Calculated properties

Formula, System, Theory, Remark, Result
short-circuited thin-film capacitor of (001)-oriented P4mm KNbO3 contacted by the NbO2 planes of two SrNbO3(001) electrodes, "17 cation planes thick, ending in KO, cubic perovskite SrNbO3 strained to fit the film, started as one domain, polarity named as it started, planes counted from the interface that the polarization points away from", r²SCAN+rVV10, "not checked against measurements; the film split into two opposed domains, so its polarization and field are only means", DOS at the Fermi level in cation layer 13 0.0087 per eV per cation; DOS at the Fermi level in cation layer 14 0.54 per eV per cation; DOS at the Fermi level in cation layer 15 0.0066 per eV per cation; DOS at the Fermi level in cation layer 16 0.51 per eV per cation; DOS at the Fermi level in cation layer 17 0.0037 per eV per cation
MFM capacitor of tetragonal (P4mm) PbZr0.5Ti0.5O3 (001) with its TiC(001) top and bottom electrodes shorted, "16 cation planes thick, ending in (Zr,Ti)O2 below and PbO above, ordered alloy, rock-salt TiC strained to fit the film, abrupt single-domain model, polarized toward the top interface, planes counted from the interface that the polarization points away from", r²SCAN+rVV10, not checked against measurements; the electrode is strained by up to 7.7%, DOS at the Fermi level in cation layer 13 0.043 per eV per cation; DOS at the Fermi level in cation layer 14 0.019 per eV per cation; DOS at the Fermi level in cation layer 15 0.18 per eV per cation; DOS at the Fermi level in cation layer 16 0.29 per eV per cation